First-principles data

Task: estimate the r2SCAN result for CdBe₂S₃ (space group Cc) (lattice fixed to that of MgBe₂S₃).
Answer: median energy of optical excitations 7.340 eV

Q: What does GAM give for SeO2 (space group P42/mbc)?
A: The median energy of optical excitations is 6.675 eV.

Q: What does PBEsol give for kesterite CZGS (space group I-4)?
A: The median energy of optical excitations is 3.968 eV.

Task: estimate the mBJ result for 4H-zinc sulphide (ε_biax = +1% in the (11-20) plane).
Answer: median energy of optical excitations 7.708 eV

Task: estimate the rMGGAC result for chalcopyrite silver indium diselenide (remark: doubtful: the run may have ended in a false, metastable or unconverged electronic or spin state).
Answer: median energy of optical excitations 5.531 eV

Q: What does HLE16 give for carbon disulphide (space group Cmce) (ε_biax = -1.6% in the (001) plane)?
A: The median energy of optical excitations is 4.300 eV.

Task: estimate the r2SCAN result for Ga₂Al₂NAs₃ (space group P-4m2) (+2.25% biaxial (001) strain at constant perpendicular cell length).
Answer: median energy of optical excitations 4.674 eV, strain energy per atom 12.02 meV atom⁻¹ and mean biaxial stress (tension positive) 4.215 GPa

Q: What does r2SCAN give for Cd2GeO4 (space group I4/mmm)?
A: The median energy of optical excitations is 8.470 eV.

Q: What does PBEsol give for ZnBi2O6 (space group Pnnm) (remark: doubtful: two programs disagree under PBEsol)?
A: The median energy of optical excitations is 2.318 eV.

Task: estimate the TPSS result for monoclinic strontium aluminate (ε_biax = -1.5% in the (010) plane).
Answer: median energy of optical excitations 11.03 eV, strain energy per atom 3.219 meV atom⁻¹ and mean biaxial stress (tension positive) -2.241 GPa

Task: estimate the HSE06+BSE result for zincblende magnesium telluride ([111] axis strained uniaxially by -1.5%).
Answer: median energy of optical excitations 4.431 eV

Q: What does HSE06+D3 give for H4GeNI3 (space group R3)?
A: The median energy of optical excitations is 5.916 eV.

Task: estimate the PBEsol result for ordered AgCNTe₀.₇₅S₀.₂₅ (space group Pm) (ε_biax = +4.5% in the (001) plane).
Answer: median energy of optical excitations 5.047 eV, strain energy per atom 8.145 meV atom⁻¹ and mean biaxial stress (tension positive) 1.153 GPa

Q: What does r2SCAN give for 8H-SiC (space group P63mc) (+3.6% shear strain between [11-20] and [1-100])?
A: The median energy of optical excitations is 7.991 eV, the strain energy per atom is 8.631 meV atom⁻¹ and the shearing stress (τ) is 7.436 GPa.

Task: estimate the PBEsol result for CaNbVO6 (space group P-1) (P-1 order with 33% unlike pairs) (remark: doubtful: it relaxed to a cell whose proportions differ from the given one's by over 8%).
Answer: median energy of optical excitations 6.649 eV and energy relative to the Cm ordering -8.067 meV atom⁻¹

Task: estimate the PBEsol result for SrAg2SnS3Se (space group P21).
Answer: median energy of optical excitations 4.149 eV and energy relative to the P1 ordering -1.016 meV atom⁻¹

Q: What does HSE06+BSE give for Pb2SnO4 (space group I4/mmm) (at 3 GPa)?
A: The median energy of optical excitations is 5.416 eV.

Q: What does r2SCAN give for CuAu-ordered copper indium sulfide (space group P-4m2) (ε_biax = -0.8% in the (001) plane)?
A: The median energy of optical excitations is 4.605 eV, the strain energy per atom is 0.776 meV atom⁻¹ and the mean biaxial stress (tension positive) is -0.668 GPa.

Task: estimate the r2SCAN result for ordered Sc₀.₁₂₅Al₀.₇₅Ga₀.₁₂₅N (space group P3m1) ([0001] axis strained uniaxially by +2.4%).
Answer: median energy of optical excitations 8.583 eV, strain energy per atom 6.138 meV atom⁻¹ and uniaxial stress (tension positive) 7.774 GPa

Task: estimate the r2SCAN result for B₄P₂AsSb (space group P3m1).
Answer: median energy of optical excitations 5.825 eV

Task: estimate the PBEsol result for BeCu₂GeS₄ (space group I-4) (ε_biax = -0.5% in the (001) plane).
Answer: median energy of optical excitations 4.515 eV, strain energy per atom 0.361 meV atom⁻¹ and mean biaxial stress (tension positive) -0.608 GPa

Task: estimate the PBEsol result for Ba₂Sr₄TiO₈ (space group I4/mmm).
Answer: median energy of optical excitations 7.944 eV

Task: estimate the PBEsol result for SbGaO₃ (space group Pnma).
Answer: median energy of optical excitations 5.527 eV

Task: estimate the LDA result for B₄BiAsSb₂ (space group Amm2) (ε_biax = -1.6% in the (001) plane).
Answer: median energy of optical excitations 4.618 eV